Calculated properties

crystal  functional  remark  dissociation energy (T = 0 K) [eV]
gas-phase dissociation SnCl4(SMe2)⁺ (in loosely held pieces) → SnCl3(SMe2)⁺ + Cl  ωB97M-V//ωB97X-D3(BJ)  not checked against measurements  1.44
the gas-phase dissociation LaCl2(OiPr)⁻ → LaCl2 + OiPr⁻  ωB97M-V//ωB97X-D3(BJ)  not checked against measurements  4.31
gas-phase dissociation InH2(OMe)⁻ → InH2 + OCH3⁻  ωB97M-V//ωB97X-D3(BJ)  not checked against measurements  2.50
gas-phase dissociation Co(OAc)⁻ (rearranged) → Co⁻ + OAc  ωB97M-V//ωB97X-D3(BJ)  not checked against measurements  4.19